First-principles data

Calculations on sulfur replacing arsenic (SAs) in In4N2AsSb [Pmm2] (site fraction 1/4) with MACE-MPA-0 (machine-learned potential) yield an energy of substitution of -0.71 eV.